HSE06 run on o-phase Hf0.5Zr0.5O2(100) on an amorphous SiO2 layer, Hf atom (bonded to 7 O at 1.93 to 2.26 Å; 2.7 Å from the defect's centre; 1.3 Å into the orthorhombic Hf0.5Zr0.5O2 from the interface) at interstitial H (charge +1; 4.0 Å into the orthorhombic Hf0.5Zr0.5O2 from the interface) in a stack (remark: one small model of the interface; the alloy is an ordered stand-in) finished: ground-state IAO charge of Hf = 1.55 e
r2SCAN+rVV10 run on Ru (0001), bare, reaction triazole → C2H3N3* (with its ring open; triazole = 1,2,4-triazole), surface cell area 1.01 nm² (remark: this method missed its lab check on barriers) finished: E_a from the adsorbed state = 0.56 eV, transition-state energy referenced to the reactants at infinite separation = -1.07 eV